Simulation summary

crystal; theory; remark; Sc–Si internuclear separation for the new bond in the first-listed product [Å]; Sc-Si Mayer BO (bond formed, product 1); q_Hirshfeld(Sc) in product 1 [e]
homogeneous gas-phase silylation step ScBr₃ + SiHCl₃ → Sc(SiCl₃)Br₂ + HBr; ωB97X-D3(BJ); an atom bridges the metal and another atom in the product; 2.61; 0.71; 0.43